Computed values

Task: estimate the PET-OMat-S (machine-learned potential) result for HfAgCuRb<sub>2</sub>Te<sub>4</sub> [C222] (under 3 GPa).
Answer: atomic volume 31 Å3/atom

Task: estimate the HSE06 result for MgCd2HgTe4 [P3m1] (P3m1 order with 40% unlike pairs).
Answer: unit cell dimension a 4.623 Å, unit-cell edge length c 15.11 Å, crystallographic density D<sub>x</sub> 5.700 g/cm3 and average nearest-neighbor distance 2.825 Å

Q: What does r2SCAN give for AuMgCaSi<sub>2</sub> [I-4m2]?
A: The formation energy is -0.5 eV per atom.

Task: estimate the r2SCAN result for Sr<sub>2</sub>Pd<sub>4</sub>As<sub>3</sub>Bi [P-4m2].
Answer: atomic volume 21 Å3/atom

Task: estimate the mBEEF result for Rh<sub>7</sub>Ir [Fm-3m].
Answer: density of states within about 0.2 eV of the Fermi energy 1.156 states/eV per atom

Task: estimate the LAK result for Pd<sub>3</sub>Y<sub>2</sub>Zn [P4/mmm] (-2% isotropic strain within the (001) plane) (remark: doubtful: the k-mesh, or the interpolation on it, may be too coarse).
Answer: density of states within about 0.2 eV of the Fermi energy 0.494 states/eV per atom

Task: estimate the r2SCAN result for CrIr3Ru2 [Amm2] (-1% uniaxial strain along [010]).
Answer: maximum first-shell bond length around ruthenium 2.738 Å and mean transverse normal strain 0.230 %

Task: estimate the PBEsol result for PdTcO<sub>4</sub> [P2<sub>1</sub>/c] (-1.5% isotropic strain within the (001) plane).
Answer: atomic volume 11 Å3/atom

Q: What does rev-vdW-DF2 give for MoSnPtS<sub>6</sub> [P3m1]?
A: The atomic volume is 20 Å3/atom.

Q: What does PBEsol give for In3Al2B2N7 [I4mm] (at 6 GPa)?
A: The atomic volume is 10 Å3/atom.

Q: What does r2SCAN give for Pd<sub>4</sub>RhSc<sub>5</sub> [P4/mmm] (-1% isotropic strain within the (100) plane)?
A: The computed E<sub>gap</sub> is 0.0 eV.

Task: estimate the r2SCAN result for PtCoIr<sub>2</sub> [P4mm] (↑↓↑↓ spin order).
Answer: density of states within about 0.4 eV of the Fermi energy 0.967 states/eV per atom and largest on-site spin moment 1.974 μB

Q: What does PBEsol give for Sc<sub>4</sub>CP<sub>2</sub> [I4/mmm]?
A: The frequency of the lowest Γ-point optical mode (negative values denote imaginary frequencies) is 106.9 cm^-1.

Q: What does PBEsol give for Au<sub>3</sub>PTe<sub>2</sub>S<sub>2</sub> [Pc] (at the lattice parameters of Ag<sub>3</sub>PTe<sub>2</sub>S<sub>2</sub>)?
A: The average nearest-neighbor distance is 2.293 Å and the average distance from the Au site to the atoms in its nearest-neighbour shell is 2.772 Å.

Q: What does PBEsol give for Co<sub>7</sub>Mn [Fm-3m] (under 6 GPa)?
A: The atomic volume is 10 Å3/atom.

Task: estimate the SevenNet-0 (machine-learned potential) result for rock-salt NiO (-0.8% isotropic strain within the (001) plane) (remark: not the ground state).
Answer: elastic strain energy 1.008 meV atom⁻¹ and mean biaxial stress (tension positive) -2.161 GPa

Task: estimate the HSE06 result for Zr3AlO [Cmcm] (+0.5% biaxial strain in the (001) plane).
Answer: atomic volume 17 Å3/atom

Task: estimate the EAM (force field) result for NiPdCo<sub>6</sub> [Pmm2].
Answer: incompressibility 180 GPa

Q: What does r2SCAN give for Sn<sub>4</sub>GeSe<sub>5</sub> [I4]?
A: The unit cell dimension a is 9.417 Å, the unit-cell edge length c is 6.033 Å, the crystallographic density D<sub>x</sub> is 5.850 g/cm3 and the average nearest-neighbor distance is 2.779 Å.

Task: estimate the rVV10 result for C<sub>5</sub>H<sub>4</sub>I<sub>2</sub>OS<sub>2</sub> [C2/c].
Answer: frequency of the lowest Γ-point optical mode (negative values denote imaginary frequencies) 36.89 cm^-1

Task: estimate the SevenNet-0 (machine-learned potential) result for ZnSiO<sub>3</sub> [R3c].
Answer: frequency of the lowest Γ-point optical mode (negative values denote imaginary frequencies) 105.0 cm^-1

Task: estimate the r2SCAN result for AgCuGa<sub>2</sub>O<sub>4</sub> [P-6m2].
Answer: formation energy -1.5 eV per atom

Task: estimate the SevenNet-0 (machine-learned potential) result for Ti<sub>2</sub>GeSiO<sub>8</sub> [I-4].
Answer: elastic stiffness c44 27.23 GPa, polycrystalline Poisson's ratio ν (Hill average) 0.386, longitudinal wave speed c<sub>L</sub> in a polycrystal 7.451 km s⁻¹, v<sub>t</sub> (polycrystal) 3.210 km s⁻¹ and Debye temperature Θ<sub>D</sub> from the average sound velocity 510.7 K

Q: What does PET-OMAD-S (machine-learned potential) give for SnCd<sub>3</sub>Pb<sub>2</sub>S<sub>6</sub> [P3m1]?
A: The formation energy is -0.5 eV per atom.

Task: estimate the r2SCAN+D3(BJ) result for Ce<sub>2</sub>GeCl<sub>2</sub> [P-3m1] (under 8 GPa).
Answer: density of states within about 0.2 eV of the Fermi energy 3.302 states/eV per atom, spin polarization near the Fermi level 91.91 % and largest on-site spin moment 0.732 μB

Q: What does SevenNet-l3i5 (machine-learned potential) give for AlRe<sub>5</sub> [Cmmm] (remark: without LO-TO splitting)?
A: The highest-frequency Γ mode without LO–TO splitting is 314 cm^-1.

Task: estimate the mBEEF result for CdLaPO [R-3m] (remark: doubtful: it includes the strain energy of another functional's geometry).
Answer: formation energy -2.0 eV per atom

Task: estimate the HSE06+BSE result for Zn<sub>2</sub>CaO<sub>3</sub> [Immm] (under 15 GPa).
Answer: RI at 589 nm (incl. excitons) 2.061

Task: estimate the PBEsol result for BeZnTe2 [P-4m2] (-0.75% biaxial strain in the (001) plane).
Answer: elastic strain energy 0.806 meV atom⁻¹ and mean biaxial stress (tension positive) -0.650 GPa

Q: What does r2SCAN give for SrCaTi2N4 [P4mm]?
A: The formation energy is -1.7 eV per atom.

Task: estimate the PBEsol+DMFT result for Pt2VS6 [C2/m] (on the lattice of Pt2TaS6).
Answer: computed E<sub>gap</sub> 0.0 eV

Task: estimate the TPSS result for BiScPb<sub>2</sub>O<sub>6</sub> [R-3] (remark: doubtful).
Answer: reciprocal of the direction-averaged inverse hole effective mass 1.871 m₀